Calculations on monoclinic Rb3TaCO8 (Cm) with PET-MAD-S 1.6 (machine-learned potential) yield a G_Hill of 11.89 GPa, an aggregate Young's modulus Y (VRH) of 31.26 GPa, an isotropic Poisson ratio (VRH) of 0.314, a v_L (polycrystal) of 3.215 km/s, a polycrystalline shear wave velocity of 1.673 km/s and a Debye temperature Θ_D from the average sound velocity of 215.3 K.
Calculations on rhombohedral Ga3Al4P6As (R3m) with MACE-MPA-0 (machine-learned potential) yield a G_Hill of 42.64 GPa, an aggregate Young's modulus Y (VRH) of 110.0 GPa, an elastic stiffness coefficient c11 of 154.7 GPa, an elastic stiffness coefficient c12 of 60.18 GPa, an elastic stiffness coefficient c13 of 48.87 GPa and an elastic stiffness coefficient c33 of 161.5 GPa.